First-principles data

With HSE06 + spin-orbit coupling, we obtain for the InxGa1−xAs (x = 0.125)/Al0.375Ga0.625As0.75Sb0.25 interface, (001) orientation, at the in-plane lattice constant of GaAs an electron barrier from the first layer into the second of 0.486 eV, a hole barrier from the first layer into the second of -0.163 eV, a computed first layer's gap of 1.09 eV and a computed second layer's gap of 1.41 eV.
With r2SCAN+rVV10, we obtain for the Im-3m Li(111)/Im-3m K(111) interface a work of separation of 0.485 J/m², a shortest distance across of 3.64 Å and a contact potential of 0.644 eV.